Computed values

cubic Lu3In3SiF22 (Fm-3m), compare: mixture by LDA against the same mixture relaxed again → LDA energy relative to the mixture of competing phases 40 meV atom⁻¹
cubic PdHgPb (F-43m), compare: mixture by LDA against the same mixture → LDA energy relative to the mixture of competing phases 20 meV atom⁻¹
tetragonal SrPd2Zn2 (I4/mmm), compare: mixture by LDA against the same mixture → LDA energy relative to the mixture of competing phases 70 meV atom⁻¹
cubic LiPtAl2 (Fm-3m), compare: mixture by LDA against the same mixture → LDA energy relative to the mixture of competing phases -28 meV atom⁻¹
tetragonal TiSiS (P4/nmm), compare: mixture by LDA against the same mixture → LDA energy relative to the mixture of competing phases -6 meV atom⁻¹
cubic SrTl3 (Pm-3m), compare: mixture by LDA against the same mixture → LDA energy relative to the mixture of competing phases 12 meV atom⁻¹
orthorhombic SrZn4Al (Cmmm), compare: mixture by LDA against the same mixture → LDA energy relative to the mixture of competing phases 22 meV atom⁻¹
rhombohedral NaCo(CO3)2 (R-3), compare: mixture by LDA against the same mixture → LDA energy relative to the mixture of competing phases -57 meV atom⁻¹
tetragonal CaAu2Ge2 (I4/mmm), compare: mixture by LDA against the same mixture → LDA energy relative to the mixture of competing phases 6 meV atom⁻¹
LuCu3(BO3)2 (R-3), compare: mixture by LDA against the same mixture → LDA energy relative to the mixture of competing phases 191 meV atom⁻¹
Ti2AlB2 (P-6m2), compare: mixture by LDA against the same mixture → LDA energy relative to the mixture of competing phases 22 meV atom⁻¹
K2CuAuI4 (Fmm2), compare: mixture by LDA against the same mixture → LDA energy relative to the mixture of competing phases 84 meV atom⁻¹
tetragonal CaBeGe (P4/nmm), compare: mixture by LDA against the same mixture → LDA energy relative to the mixture of competing phases 53 meV atom⁻¹
tetragonal Tc2AlSi2 (I4/mmm), compare: mixture by LDA against the same mixture → LDA energy relative to the mixture of competing phases 1 meV atom⁻¹
NiSi4 (P-3m1), compare: mixture by LDA against the same mixture → LDA energy relative to the mixture of competing phases 148 meV atom⁻¹
monoclinic SrGeS2 (P2_1/m), compare: mixture by LDA against the same mixture → LDA energy relative to the mixture of competing phases 58 meV atom⁻¹
rhombohedral SrAg4Sb2 (R-3m), compare: mixture by LDA against the same mixture → LDA energy relative to the mixture of competing phases 19 meV atom⁻¹